Task: estimate the ωB97M(2) with measured sublimation enthalpies result for the reaction Ru(acac)2(CO)2(g) + 11 CH3CH2OH(g) → Ru(s) + 11 CH3CHO(g) + 6 C2H4(g) + 6 H2O(g) (acac: acetylacetonate) (remark: the same calculation in ωB97M-V missed its lab check).
Answer: 298 K reaction enthalpy 8.23 eV

Q: What does RPBE on rescaled rev-vdW-DF2 geometries give for Mo in place of one Ti atom 0.4 Å below the Si/Ti-terminated TiSi(210) surface (axes b < c < a) (remark: the same calculation in rev-vdW-DF2 missed its lab check on pure metals)?
A: The Mo_Ti defect formation energy with chemical potentials from solid Mo and solid Ti is 0.66 eV and the segregation energy relative to the equivalent site 5.1 Å below the surface (negative if this site is favored) is -0.21 eV.

Q: What does HSE06 give for an Y atom occupying a Hf lattice site next to a Zr atom occupying a Hf lattice site in monoclinic HfO2 (space group P2_1/c) (charge 0, spin 1/2, about C1 symmetry, nucleus: O with 2 Hf at 2.14 to 2.16 Å and 1 Y at 2.37 Å, with the most spin)?
A: The integrated p spin density inside the atomic PAW sphere is 0.637 electrons.

Q: What does PBEsol give for a single Au atom adsorbed on Cu(111) at a biaxial strain of −1.5% (remark: not checked against measurements)?
A: The lowest hopping diffusion barrier is 0.053 eV.